Calculated properties

Within HSE06 ΔSCF on r2SCAN geometries, a Zn atom (with a share of the trapped electrons; neighbours O at 1.98, 2.04 and 2.06 Å; nearest metal In at 2.61 Å; 3.67 Å from the defect) at an O vacancy holding one H (charge -1; as H on metal; the missing O was bonded to 3 In and 1 Zn; nearest metals In at 2.2 Å, In at 2.2 Å, Zn at 2.3 Å, In at 2.3 Å and Ga at 3.2 Å) in amorphous In-Ga-Zn oxide (In:Ga:Zn = 4:2:3) (remark: not checked against measurements; a learned potential made the glass; it may ionize in a larger cell; metals trap two of the electrons, and in HSE06 such forms are almost never as stable as charge +1; without the cell's charged background, about 0.2 eV higher per unit of positive charge) is found to have a ΔE$_{B}$(Zn 2p) with respect to the pristine-film Zn average of -0.27 eV.

Within transition-state theory on HSE06-D3(BJ)//r2SCAN+rVV10, the reaction Ru(CO)3(dmbd·H)* + H2 → RuH(CO)3* + dmbd·H2 on amorphous Ta2O5 with 4.7 OH per nm², carrying the product of O-H* + Ru(dmbd)(CO)3 → O-Ru(CO)3(dmbd·H)* (lateral cell area 1.27 nm², under 10 Pa of gas) (remark: not checked against measurements; a higher saddle may lie on the way; one patch of a glass that a learned potential made; the precursor's own reaction is doubtful; the slab has a lower form) is found to have a log10 of the net rate per site in s⁻¹ at 150 °C, ignoring competing reactions of -3.1, a log10 of the net rate per site in s⁻¹ at 250 °C, ignoring competing reactions of -2.0, a log10 of the net rate per site in s⁻¹ at 350 °C, ignoring competing reactions of -1.2 and a log10 of the net rate per site in s⁻¹ at 450 °C, ignoring competing reactions of -0.6.